LAK on r2SCAN geometries gives an O atom (bonded to 1 In and 2 Ga; 3.65 Å from the defect) at an O vacancy holding two H (charge +2; as one H on metal and a hydroxyl; the missing O was bonded to 1 Ga and 2 Zn; nearest metals Ga at 2.1 Å, Zn at 2.2 Å, Zn at 2.5 Å, Zn at 3.3 Å and Ga at 3.9 Å) in low-density a-InGaZnO₄ model with ρ = 5.53 g·cm⁻³ (remark: such values missed their lab check; a learned potential made the glass) a quadrupole coupling C_Q of ¹⁷O of 4.23 MHz.